Computed values

PET-OMAD-S (machine-learned potential) run on NiCu2Pt in P4/mmm finished: incompressibility = 193 GPa
HSE06 run on AgAu2Mg3 in P4/mmm finished: near-Fermi-level density of states (DOS, window half-width ≈ 0.2 eV) = 0.251 states/eV per atom
r2SCAN run on NiCo3La4Ca2 in Cm finished: average volume per atom = 26.7 Å3/atom
LDA run on ScLiI4 in P2/m (remark: without LO-TO splitting) finished: maximum zone-center phonon frequency (no LO-TO splitting) = 287 cm-1
PBEsol run on VZr2Si2Ge in Cmmm finished: near-Fermi-level density of states (DOS, window half-width ≈ 0.2 eV) = 0.755 states/eV per atom, near-EF spin polarization = 12.72 %, max. atomic spin moment ms = 0.536 μ_B
PET-MAD-S 1.6 (machine-learned potential) run on Al3Ru2 in I4/mmm (remark: without LO-TO splitting) finished: maximum zone-center phonon frequency (no LO-TO splitting) = 411 cm-1
HSE06 run on Zr3ZnN4 in I4/mmm finished: calculated bandgap = 0.00 eV
SevenNet-0 (machine-learned potential) run on Al2Sc6O in Fm-3m finished: average volume per atom = 18.6 Å3/atom
r2SCAN run on CdTlNaSe2 in C2/m (remark: without LO-TO splitting) finished: maximum zone-center phonon frequency (no LO-TO splitting) = 195 cm-1
PBEsol run on MgScPtAu in F-43m finished: elastic stiffness coefficient c44 = 59.67 GPa, Hill-averaged Poisson ratio = 0.355, longitudinal sound velocity vl (polycrystalline) = 3.995 km/s, speed of sound (shear waves, polycrystal) = 1.893 km/s, Debye temperature derived from elastic moduli = 245.8 K
r2SCAN run on NiBaF6 in R-3m finished: formation energy per atom = -2.78 eV atom⁻¹
r2SCAN run on gamma-Mg2GeO4 finished: lowest zone-center optical phonon frequency (negative if imaginary) = 217.9 cm-1, direction-averaged lattice contribution to the thermal conductivity at room temperature = 35.16 W/m-K, κl,avg (300 K, no isotope scattering) = 36.75 W/m-K
r2SCAN run on ordered Sc0.75Al0.25N in Cmmm, -1.5% biaxial strain in the (001) plane finished: average volume per atom = 10.5 Å3/atom
MACE-MPA-0 (machine-learned potential) run on Ba2Sr2P2O in I4/mmm finished: polycrystalline shear modulus in the Voigt-Reuss-Hill approximation = 29.51 GPa, Young's modulus (Voigt–Reuss–Hill average) = 73.61 GPa, elastic stiffness coefficient c11 = 108.3 GPa, elastic stiffness coefficient c12 = 28.17 GPa, elastic stiffness coefficient c13 = 23.47 GPa, elastic stiffness coefficient c33 = 76.62 GPa
rVV10 run on ordered Rb2S0.5Se0.5 in R-3m (remark: without LO-TO splitting) finished: maximum zone-center phonon frequency (no LO-TO splitting) = 164 cm-1
r2SCAN run on AuFeMnC in P2/m finished: avg. distance from Mn to its 3 NNs = 1.981 Å, avg. distance from Fe to its 3 NNs = 1.944 Å
MACE-MPA-0 (machine-learned potential) run on Zn3CuCa2 in R-3m finished: lowest zone-center optical phonon frequency (negative if imaginary) = 76.34 cm-1
EV93 run on SnNa2GeCl6 in R3 finished: hole effective mass mh* harmonically averaged over directions = 0.835 m₀
PBEsol run on Ca2TeCl2 in P-3m1 finished: n_avg (long-wavelength limit, mean over directions) = 2.139, extraordinary minus ordinary refractive index = -0.133
optB86b-vdW run on CuNi2Hf3 in P4/mmm finished: near-Fermi-level density of states (DOS, window half-width ≈ 0.2 eV) = 1.003 states/eV per atom
HSE06 run on GaInZn3O6 in R3m (remark: doubtful: it includes the strain energy of another functional's geometry) finished: formation energy per atom = -1.66 eV atom⁻¹
r2SCAN run on Mg2Si2P3Sb in C2 finished: calculated bandgap = 1.29 eV
BEEF-vdW run on Hf2Ti3MoN6 in P-3m1 finished: average volume per atom = 10.5 Å3/atom
optB86b-vdW run on ZnNb2Sc in P4/mmm finished: average volume per atom = 17.7 Å3/atom
r2SCAN run on Cs2SeBr6 in Fm-3m finished: average volume per atom = 35.7 Å3/atom
optB88-vdW run on ordered Cd0.6Hg0.4Se in R3m finished: formation energy per atom = -0.42 eV atom⁻¹
HSE06 run on SnCa3Sr3S8 in R-3m finished: calculated minimum direct energy gap = 2.107 eV
PBEsol run on AlGa2ScN4 in P-42m finished: effective mass of electrons = 0.27 m₀
r2SCAN run on half-Heusler SnPdHf in F-43m, +2.4% biaxial strain in the (111) plane, other dimensions held finished: elastic strain energy = 22.74 meV per atom, mean in-plane stress (negative in compression) = 6.872 GPa
r2SCAN run on CdGeAs2 in I-42d, on the lattice of ZnGeAs2 finished: mean nearest-neighbour (NN) spacing = 2.406 Å, average distance from the Cd site to its 4 nearest neighbors = 2.536 Å
GLLB-SC run on Si2C3 in C2/m finished: calculated bandgap = 1.43 eV
r2SCAN run on GaCuRh2 in Fm-3m finished: ρ = 10.77 g cm⁻³, mean nearest-neighbour (NN) spacing = 2.570 Å, a-axis lattice constant = 5.936 Å, average distance from the Ga site to its 8 nearest neighbors = 2.570 Å